Calculated properties

formula & symmetry & case & theory & remark & result \\
\hline
ScRhZn$_{4}$ & F$\bar{4}$3m, No. 216 & neutral rhodium-on-zinc antisite, 24-atom cell, chemical potentials of the pure elements & HSE06 & doubtful: it includes the strain energy of another functional's geometry & formation energy E$_{f}$ 0.27 eV \\
Zr$_{6}$B$_{2}$CS$_{3}$ & P$\bar{1}$, No. 2 & neutral interstitial hydrogen, 36-atom cell, chemical potentials of the pure elements & OFR2 & doubtful: it includes the strain energy of another functional's geometry & formation energy E$_{f}$ 0.18 eV \\
CeGa$_{2}$ & P6/mmm, No. 191 & (11$\bar{2}$0) slab, 6.3 Å thick & PBEsol & - & DOS within ~0.2 eV of E$_{F}$ 3.043 states/eV per atom; spin polarization near the Fermi level 60.92 %; maximum spin magnetic moment on a single atom 0.822 μB \\
RhPdO2 & R-3m & neutral Rh-on-Pd antisite, 28-atom cell & r2SCAN & - & DOS within ~0.4 eV of E$_{F}$ 0.274 states/eV per atom \\
orthorhombic CaVO$_{3}$ & Pnma, No. 62 & (100) slab, 5.3 Å thick & PBEsol+DMFT & - & largest persistent d-electron local moment in the paramagnet 0.484 μB; maximum equal-time d-shell moment 1.584 μB; quasiparticle mass renormalization 1.752 \\
Sc$_{6}$IrAg$_{5}$ & Immm, No. 71 & neutral iridium-on-scandium antisite (next to 6 Ag, 2 Ir and 6 Sc), supercell size: 24 atoms & HSE06 & - & DOS within ~0.4 eV of E$_{F}$ 0.563 states/eV per atom \\
IrCoGa$_{2}$ & P4/mmm, No. 123 & (110) slab, 6.3 Å thick & r2SCAN & - & mean nearest-neighbour distance 2.519 Å; height difference between the highest and lowest nuclei in the film 4.588 Å; minimum distance between any two atoms 2.473 Å \\
WZ InP & - & arsenic dopant on a phosphorus site, 1 out of 18 & PBEsol & - & substitution energy 0.07 eV \\
Mn$_{3}$CuAl$_{4}$ & P4/mmm, No. 123 & neutral manganese-on-copper antisite, supercell size: 32 atoms & r2SCAN & - & avg. 1NN radial relaxation around the defect (+ outward, − inward) 0.003 Å; maximum change in position of a host atom 0.051 Å \\
CaV$_{2}$O$_{5}$ & Pmmn, No. 59 & aluminum dopant on a vanadium site, 1 out of 8 & r2SCAN & - & substitution energy -0.44 eV \\
alpha-Cu$_{2}$As$_{2}$O$_{7}$ & - & chlorine dopant on an oxygen site (site 1 of 4), 1 out of 28 & HSE06 & not the ground state; doubtful: the run may have ended in a false, metastable or unconverged electronic or spin state & calculated electronic gap between occupied and empty levels 0.000 eV; maximum spin magnetic moment on a single atom 0.723 μB \\
Fe$_{2}$ZnAl & I$\bar{4}$m2, No. 119 & (100) slab, 7.2 Å thick & r2SCAN & - & work function 4.46 eV \\